compound & symmetry & theory & mean screening shift of O 1s [eV] \\
\hline
Ba6AuIn7O16 & I-42d & r2SCAN meta-GGA & 1.39 \\